First-principles data

## RbAuC$_2$ (space group P4/mmm)
r²SCAN results
4p orbital population per Rb atom (occupied states): 6.0
centre of gravity of the occupied Rb 4p states with respect to the top of the valence band: -10.08 eV
5d orbital population per Au atom (occupied states): 9.5
centre of gravity of the occupied Au 5d states with respect to the top of the valence band: -2.85 eV
2p orbital population per C atom (occupied states): 3.3
centre of gravity of the occupied C 2p states with respect to the top of the valence band: -2.94 eV

## Ba$_4$Nb$_2$TcO$_{12}$ (space group R3m)
r²SCAN results
5p orbital population per Ba atom (occupied states): 5.9
centre of gravity of the occupied Ba 5p states with respect to the top of the valence band: -11.84 eV
4d orbital population per Nb atom (occupied states): 2.6
centre of gravity of the occupied Nb 4d states with respect to the top of the valence band: -4.61 eV
4d orbital population per Tc atom (occupied states): 4.4
centre of gravity of the occupied Tc 4d states with respect to the top of the valence band: -5.73 eV

## Ca$_2$InGa (space group Fm-3m)
r²SCAN results
4p orbital population per Ga atom (occupied states): 2.7
centre of gravity of the occupied Ga 4p states with respect to the Fermi energy: -1.52 eV

## C13H8O3S (space group C2/c)
r2SCAN+rVV10 results
3p orbital population per S atom (occupied states): 1.8
centre of gravity of the occupied S 3p states with respect to the top of the valence band: -6.88 eV

## LaPd$_2$O$_4$ (space group I4$_1$/a)
r²SCAN results
5d orbital population per La atom (occupied states): 1.1
centre of gravity of the occupied La 5d states with respect to the Fermi energy: -3.66 eV
4f orbital population per La atom (occupied states): 0.2
centre of gravity of the occupied La 4f states with respect to the Fermi energy: -2.44 eV
4d orbital population per Pd atom (occupied states): 8.4
centre of gravity of the occupied Pd 4d states with respect to the Fermi energy: -2.78 eV

## ScMnAu$_4$ (space group P4/mmm)
r²SCAN results
3d orbital population per Sc atom (occupied states): 1.9
centre of gravity of the occupied Sc 3d states with respect to the Fermi energy: -2.89 eV
3d orbital population per Mn atom (occupied states): 5.5
centre of gravity of the occupied Mn 3d states with respect to the Fermi energy: -3.36 eV
5d orbital population per Au atom (occupied states): 9.7
centre of gravity of the occupied Au 5d states with respect to the Fermi energy: -4.92 eV

## FeOCl-type TiNBr
r2SCAN+rVV10 results
3d orbital population per Ti atom (occupied states): 2.2
centre of gravity of the occupied Ti 3d states with respect to the top of the valence band: -3.35 eV
2p orbital population per N atom (occupied states): 4.1
centre of gravity of the occupied N 2p states with respect to the top of the valence band: -3.22 eV
4p orbital population per Br atom (occupied states): 5.3
centre of gravity of the occupied Br 4p states with respect to the top of the valence band: -2.35 eV

## Sc$_6$SbAs$_2$Te$_3$ (space group C2/m)
r²SCAN results
3d orbital population per Sc atom (occupied states): 1.9
centre of gravity of the occupied Sc 3d states with respect to the Fermi energy: -2.82 eV
5s orbital population per Sb atom (occupied states): 1.6
centre of gravity of the occupied Sb 5s states with respect to the Fermi energy: -10.02 eV
5p orbital population per Sb atom (occupied states): 4.0
centre of gravity of the occupied Sb 5p states with respect to the Fermi energy: -3.05 eV

## ThCd$_2$ (space group P6/mmm)
r²SCAN results
6d orbital population per Th atom (occupied states): 3.6
centre of gravity of the occupied Th 6d states with respect to the Fermi energy: -1.92 eV
5f orbital population per Th atom (occupied states): 0.5
centre of gravity of the occupied Th 5f states with respect to the Fermi energy: -1.05 eV
4d orbital population per Cd atom (occupied states): 9.9
centre of gravity of the occupied Cd 4d states with respect to the Fermi energy: -9.10 eV

## Sc$_8$GeSe$_4$S$_3$ (space group R-3m)
r²SCAN results
4p orbital population per Se atom (occupied states): 4.8
centre of gravity of the occupied Se 4p states with respect to the Fermi energy: -4.88 eV
3p orbital population per S atom (occupied states): 4.7
centre of gravity of the occupied S 3p states with respect to the Fermi energy: -5.71 eV

## TaOBrCl$_2$ (space group C2/m)
r2SCAN+rVV10 results
3p orbital population per Cl atom (occupied states): 5.3
centre of gravity of the occupied Cl 3p states with respect to the top of the valence band: -1.95 eV

## ScPtIn (space group P-62m)
r²SCAN results
5p orbital population per In atom (occupied states): 2.4
centre of gravity of the occupied In 5p states with respect to the Fermi energy: -2.92 eV

## K$_3$YAc$_2$Te$_6$ (space group C2/m)
r2SCAN+rVV10 results
5s orbital population per Te atom (occupied states): 1.7
centre of gravity of the occupied Te 5s states with respect to the top of the valence band: -9.64 eV
5p orbital population per Te atom (occupied states): 4.8
centre of gravity of the occupied Te 5p states with respect to the top of the valence band: -1.25 eV

## Fe3BO6 (space group Pnma)
r2SCAN+U results
3d orbital population per Fe atom (occupied states): 5.7
centre of gravity of the occupied Fe 3d states with respect to the top of the valence band: -5.75 eV
2p orbital population per B atom (occupied states): 0.9
centre of gravity of the occupied B 2p states with respect to the top of the valence band: -5.82 eV
2p orbital population per O atom (occupied states): 5.1
centre of gravity of the occupied O 2p states with respect to the top of the valence band: -3.48 eV

## Ba$_3$YPd$_2$O$_9$ (space group P6$_3$/mmc)
r²SCAN results
5p orbital population per Ba atom (occupied states): 5.9
centre of gravity of the occupied Ba 5p states with respect to the Fermi energy: -11.00 eV
4d orbital population per Y atom (occupied states): 1.4
centre of gravity of the occupied Y 4d states with respect to the Fermi energy: -2.70 eV
4d orbital population per Pd atom (occupied states): 7.7
centre of gravity of the occupied Pd 4d states with respect to the Fermi energy: -4.07 eV

## MnCrTi3(PO4)6 (space group P1)
r2SCAN+U results
3d orbital population per Mn atom (occupied states): 5.1
centre of gravity of the occupied Mn 3d states with respect to the top of the valence band: -2.08 eV
3d orbital population per Cr atom (occupied states): 3.9
centre of gravity of the occupied Cr 3d states with respect to the top of the valence band: -3.31 eV
3d orbital population per Ti atom (occupied states): 1.9
centre of gravity of the occupied Ti 3d states with respect to the top of the valence band: -4.17 eV

## Sr$_5$Al$_6$ (space group P-6m2)
r²SCAN results
3p orbital population per Al atom (occupied states): 2.7
centre of gravity of the occupied Al 3p states with respect to the Fermi energy: -1.90 eV

## Ce3MgAlS7 (space group P63)
r²SCAN results
5d orbital population per Ce atom (occupied states): 1.7
4f orbital population per Ce atom (occupied states): 1.2
centre of gravity of the occupied Ce 4f states with respect to the top of the valence band: -0.26 eV
3p orbital population per Al atom (occupied states): 1.6
3p orbital population per S atom (occupied states): 4.8
centre of gravity of the occupied S 3p states with respect to the top of the valence band: -3.12 eV

## Hf3PtCu2 (space group P-3m1)
r²SCAN results
5d orbital population per Hf atom (occupied states): 3.1
centre of gravity of the occupied Hf 5d states with respect to the Fermi energy: -2.67 eV
5d orbital population per Pt atom (occupied states): 8.8
centre of gravity of the occupied Pt 5d states with respect to the Fermi energy: -4.60 eV
3d orbital population per Cu atom (occupied states): 9.6
centre of gravity of the occupied Cu 3d states with respect to the Fermi energy: -3.53 eV

## Sr$_2$Ni$_3$ZnAs$_4$ (space group P-4m2)
r²SCAN results
3d orbital population per Ni atom (occupied states): 8.9
centre of gravity of the occupied Ni 3d states with respect to the Fermi energy: -1.86 eV
3d orbital population per Zn atom (occupied states): 10
centre of gravity of the occupied Zn 3d states with respect to the Fermi energy: -7.94 eV
4s orbital population per As atom (occupied states): 1.7
centre of gravity of the occupied As 4s states with respect to the Fermi energy: -11.50 eV

## CaYPd$_5$Ge$_2$ (space group P4/mmm)
r²SCAN results
4d orbital population per Y atom (occupied states): 1.8
centre of gravity of the occupied Y 4d states with respect to the Fermi energy: -2.80 eV
4d orbital population per Pd atom (occupied states): 9.4
centre of gravity of the occupied Pd 4d states with respect to the Fermi energy: -3.01 eV
4s orbital population per Ge atom (occupied states): 1.3
centre of gravity of the occupied Ge 4s states with respect to the Fermi energy: -9.50 eV

## Sc$_3$Mg$_4$Pd$_4$ (space group Immm)
r²SCAN results
3d orbital population per Sc atom (occupied states): 1.8
centre of gravity of the occupied Sc 3d states with respect to the Fermi energy: -1.99 eV
4d orbital population per Pd atom (occupied states): 9.5
centre of gravity of the occupied Pd 4d states with respect to the Fermi energy: -3.55 eV

## In$_{14}$GaBi (space group P4/mmm)
r²SCAN results
4p orbital population per Ga atom (occupied states): 1.7
centre of gravity of the occupied Ga 4p states with respect to the Fermi energy: -3.35 eV
6s orbital population per Bi atom (occupied states): 1.8
centre of gravity of the occupied Bi 6s states with respect to the Fermi energy: -10.61 eV
6p orbital population per Bi atom (occupied states): 3.0
centre of gravity of the occupied Bi 6p states with respect to the Fermi energy: -2.98 eV

## PdAu$_2$F$_8$ (space group C2/m)
r2SCAN+rVV10 results
4d orbital population per Pd atom (occupied states): 7.7
centre of gravity of the occupied Pd 4d states with respect to the top of the valence band: -3.68 eV
5d orbital population per Au atom (occupied states): 9.1
centre of gravity of the occupied Au 5d states with respect to the top of the valence band: -2.39 eV
2p orbital population per F atom (occupied states): 5.5
centre of gravity of the occupied F 2p states with respect to the top of the valence band: -4.08 eV

## C$_{12}$H$_{15}$Cl$_2$NO$_2$S (space group Cc)
r2SCAN+rVV10 results
2p orbital population per C atom (occupied states): 2.9
centre of gravity of the occupied C 2p states with respect to the top of the valence band: -4.24 eV
1s orbital population per H atom (occupied states): 0.7
centre of gravity of the occupied H 1s states with respect to the top of the valence band: -4.60 eV
2p orbital population per O atom (occupied states): 4.8
centre of gravity of the occupied O 2p states with respect to the top of the valence band: -3.21 eV

## LaFeIrGe$_2$ (space group I-4m2)
r²SCAN results
5d orbital population per La atom (occupied states): 2.2
centre of gravity of the occupied La 5d states with respect to the Fermi energy: -2.87 eV
4f orbital population per La atom (occupied states): 0.2
centre of gravity of the occupied La 4f states with respect to the Fermi energy: -2.09 eV
3d orbital population per Fe atom (occupied states): 6.6
centre of gravity of the occupied Fe 3d states with respect to the Fermi energy: -3.06 eV

## Ba$_2$Ag$_3$BiSb$_4$ (space group P-4m2)
r2SCAN+rVV10 results
5p orbital population per Ba atom (occupied states): 6.0
centre of gravity of the occupied Ba 5p states with respect to the Fermi energy: -14.39 eV
4d orbital population per Ag atom (occupied states): 9.8
centre of gravity of the occupied Ag 4d states with respect to the Fermi energy: -5.12 eV
6s orbital population per Bi atom (occupied states): 1.9
centre of gravity of the occupied Bi 6s states with respect to the Fermi energy: -11.43 eV

## La$_4$GeAsS$_2$ (space group P2/m)
r2SCAN+rVV10 results
5d orbital population per La atom (occupied states): 2.0
4f orbital population per La atom (occupied states): 0.2
centre of gravity of the occupied La 4f states with respect to the Fermi energy: -2.11 eV
4s orbital population per Ge atom (occupied states): 1.3
centre of gravity of the occupied Ge 4s states with respect to the Fermi energy: -7.55 eV
4p orbital population per Ge atom (occupied states): 3.0

## SnAs$_4$Te$_7$ (space group P-3m1)
r2SCAN+rVV10 results
4p orbital population per As atom (occupied states): 3.0
centre of gravity of the occupied As 4p states with respect to the top of the valence band: -4.30 eV
5s orbital population per Te atom (occupied states): 1.9
centre of gravity of the occupied Te 5s states with respect to the top of the valence band: -11.36 eV
5p orbital population per Te atom (occupied states): 4.1
centre of gravity of the occupied Te 5p states with respect to the top of the valence band: -2.97 eV

## PdS$_6$Br$_2$ (space group P-1)
r2SCAN+rVV10 results
4d orbital population per Pd atom (occupied states): 8.9
centre of gravity of the occupied Pd 4d states with respect to the top of the valence band: -2.44 eV
3p orbital population per S atom (occupied states): 4.0
4p orbital population per Br atom (occupied states): 5.4
centre of gravity of the occupied Br 4p states with respect to the top of the valence band: -2.05 eV

## Cs$_2$TeS$_3$ (space group P2$_1$/c)
r2SCAN+rVV10 results
5p orbital population per Cs atom (occupied states): 6.0
centre of gravity of the occupied Cs 5p states with respect to the top of the valence band: -7.41 eV
5s orbital population per Te atom (occupied states): 1.7
centre of gravity of the occupied Te 5s states with respect to the top of the valence band: -11.60 eV
5p orbital population per Te atom (occupied states): 3.2
3p orbital population per S atom (occupied states): 4.9

## Li2FeCr(PO4)2 (space group P21/m)
r2SCAN+U results
2p orbital population per O atom (occupied states): 5.1
centre of gravity of the occupied O 2p states with respect to the top of the valence band: -5.86 eV